Calculations on a neutral tin vacancy (VSn) (site 1 of 3) in C3 Si4 Sn3 (space group Cm) (vs. pure elements, 30 atoms/cell) with DFT (LDA) (remark: doubtful: it includes the strain energy of another functional's geometry) yield a formation energy E_f of -0.89 eV.
With DFT-r2SCAN, we obtain for the Zr-Pd-In compound Zr₃Pd₂In (space group P4/mmm) (remark: doubtful: the k-mesh, or the interpolation on it, may be too coarse) an a of 3.128 angstrom and a lattice parameter c of 11.97 angstrom.
With HSEsol, we obtain for a nanosheet of Mn1 S6 Te2 (space group C2/m) (2-layer) an E_vac − E_VBM of 5.91 eV.
With HISS, we obtain for the (010) surface of BaLaNO (space group Pca21) (8.6 Å film) an E_vac − E_VBM of 2.26 eV.
With DFT-HSE06, we obtain for TaNb2MoW12 (space group Fmmm) (remark: doubtful: it includes the strain energy of another functional's geometry) a mixing energy relative to NbMoW₆ and TaNbW₆ in the Pmmm structure of -0.223 meV/atom.
Calculations on a (010) slab of cesium barium tin sulfide (Cs₂BaSn₂S₄) (space group C2/m) (6.2 Å thick) with HISS yield a computed direct gap E_g,dir of 2.621 eV.
With PBEsol+D3(BJ), we obtain for In substituting for Te in Te (space group Pm-3m) (1 in 64) (remark: doubtful: it includes the strain energy of another functional's geometry) a ΔE_sub of -0.36 eV.
With PET-OMat-S (machine-learned potential), we obtain for a Lu2 S2 Te1(010) slab (space group Immm) (7.8 Å thick) a surface energy γ of 0.37 J m⁻².
Calculations on Hf3RhPd2Al3 (space group P-62m) with DFT-HSE06 (remark: doubtful: it includes the strain energy of another functional's geometry) yield an E_f of -0.91 eV per atom.
Calculations on a nickel atom occupying a germanium lattice site (NiGe) (6-fold site) in Ca1 Ge2 O5 (space group Pbam) (1/8 substitution) with DFT-HSE06 yield a ΔE_sub of 3.13 eV.
Calculations on a neutral Ca interstitial in SrCa3Au4 (space group P4/mmm) (32-atom cell) with HSEsol yield a DOS within ~0.4 eV of E_F of 0.534 states/eV per atom.
With SG4, we obtain for an Ag2 Ge1 K2 Se4(010) slab (space group Fddd) (13.7 Å thick) a computed direct gap E_g,dir of 1.362 eV.